{"formula": "In2GaAlO6", "sg": "P-6m2", "case": "at 2 GPa", "xc": "r2SCAN", "mean electron effective mass [m_e]": 0.27}
{"formula": "AlAsO4", "sg": "P3221", "xc": "mBJ", "mean electron effective mass [m_e]": 0.68}